First-principles data

According to r2SCAN meta-GGA, BaW₆Br₁₁Cl₃ (R3) has a total magnetic moment per atom of 0.00 Bohr magnetons per atom. At the r2SCAN+rVV10 level, Bi₆Sn₄Te₅ (P-3m1) shows a total magnetic moment per atom of 0.00 Bohr magnetons per atom. At the r2SCAN meta-GGA level, ordered Ba₀.₅Sr₁.₅SiO₄ (P2₁) shows a shear modulus G of 49 GPa and a Young's modulus of elasticity of 124 GPa. At the r2SCAN meta-GGA level, LaCuZnP2 (P3m1) shows a shear modulus G of 40 GPa and a Young's modulus of elasticity of 105 GPa. According to r2SCAN with the coupling to phonons, NbV₂ (Fd-3m) (spin-orbit: if heavy) has a γ (r2SCAN, with SOC correction if any) of 35.64 mJ/(mol K²). At the r2SCAN meta-GGA level, GdTaO₃ (Ima2) shows a maximum local magnetic moment of 6.84 Bohr magnetons, a spontaneous magnetization of 0.00 T and an energy by which FM order is favored over the best competing order of -4.3 meV per magnetic atom. At the r2SCAN meta-GGA level, CsAsOF₂ (P2₁2₁2₁) (temperature: 300) shows a c-axis lattice thermal conductivity at 300 K from the Boltzmann transport equation with r2SCAN of 0.89 W/mK. At the r2SCAN meta-GGA level, ordered LiAg₂AsTe₀.₅S₃.₅ (Pm) shows a ρ of 4.29 g/cm³ and an E_coh of 3.08 eV per atom. According to optB86b-vdW, Li₂H (R-3m) has an atomic volume of 11.6 Å^3/atom. According to DFT (PBEsol), Na₅Ca₂LaN₂ (R-3m) has an electrical resistivity at 300 K of 9.8 uOhm cm. According to HSE06 with independent particles, ZnAlSbTe (Pmm2) (wavelength: 248) has an optical absorption coefficient at 248 nm (HSE06 bands) of 148.21 per μm and an independent-particle optical dielectric constant from the HSE06 band structure of 8.38. According to Boltzmann equation in r2SCAN+rVV10, CrVO₂(OH)₂ (P2₁/c) has a wave-like tunneling fraction of the lattice thermal conductivity at 300 K from the Boltzmann transport equation with r2SCAN of 1.19 % and a mean fractional phonon linewidth ⟨Γ/ω⟩ at T = 300 K from vdW-corrected r²SCAN of 0.7 %. According to r2SCAN+rVV10, YCo₄Sn₃Sb₉ (R3) (temperature: 300) has a c-axis lattice thermal conductivity at 300 K from the Boltzmann transport equation with r2SCAN of 0.81 W/mK. At the r2SCANh level, Cu₃Au₃Nb₂Se₈ (R3m) shows an E_f of -0.54 eV per atom. At the r2SCAN meta-GGA level, ScPt₆In (Fm-3m) shows a ρ of 17.30 g/cm³, an energy above the convex hull of competing phases of 30 meV per atom, an E_coh of 5.83 eV per atom and a density of states at the Fermi level of 0.75 per eV per atom. At the r2SCAN+rVV10 level, Sn₅S (Pmma) shows an E_f of -0.05 eV per atom.